{"formula": "tetragonal Fe2Ni3Ag", "sg": "P4/mmm", "xc": "PBEsol", "B_0 [GPa]": 191}
{"formula": "orthorhombic Ti2VMo9", "sg": "Immm", "xc": "r2SCAN", "mean separation ⟨d⟩ between titanium and its 8 closest neighbors [Å]": 2.723}